Calculated properties

| Formula | Symmetry | Case | Functional | Remark | Result |
|---|---|---|---|---|---|
| tetragonal VSnO4(110) | I4_1md | 13.9 Å film | hybrid DFT (HSE06) | doubtful: it includes the strain energy of another functional's geometry | E_surf 1.14 J/m2 |
| Cd4ZnS3Se2 | Cm | (010) surface, 8.2 Å film | hybrid DFT (HSE06) | - | calculated band gap 2.58 eV |
| tetragonal NbPt3Al2(101) | P4/mmm | 8.2 Å film | DFT (r2SCAN) | - | workfunction 4.48 eV |
| CrRu2Zn | P4/mmm | - | hybrid DFT (HSE06) | - | N(E) within ~0.2 eV of E_F 0.354 states/eV per atom; avg. Fermi velocity v_F 6.046 10⁵ m/s |
| orthorhombic Ag2CrGaF8 | Cmmm | - | hybrid DFT (HSE06) | - | volume 14.7 Å³ per atom |
| monoclinic ordered WSe1.5Te0.5 | P2/m | 2D slab, 2 layers | r2SCAN+D3(BJ) | - | cleavage energy 0.48 J/m2 |
| NiPt | - | (001) film, about 8 Å thick, with Co for the outermost Ni | hybrid DFT (HSE06) | doubtful: the cells may be in different spin or electronic states, so their differences needn't come from the stated change | N(E) within ~0.2 eV of E_F 0.278 states/eV per atom; spin polarisation of the electronic states near the Fermi level -33.52 %; maximum atom-resolved spin moment 2.514 μB |
| cubic Zr3V3C | Fd-3m | Bi replacing vanadium (site 2 of 2), 1 in 12 | optB86b-vdW | - | N(E) within ~0.4 eV of E_F 1.217 states/eV per atom |
| orthorhombic AgSn2Bi | Cmcm | - | hybrid DFT (HSE06) | - | N(E) within ~0.2 eV of E_F 0.404 states/eV per atom |
| trigonal Ba3MnSb2O6 | P-3m1 | - | hybrid DFT (HSE06) | - | magnetic moment 0.38 μB/atom |
| monoclinic MnVB6 | Cm | - | MACE-MPA-0 (machine-learned potential) | - | volume 7.5 Å³ per atom |
| monoclinic CoCr2Se4(110) | C2/m | 6.8 Å film | r2SCAN+rVV10 | - | magnetic moment 1.00 μB/atom |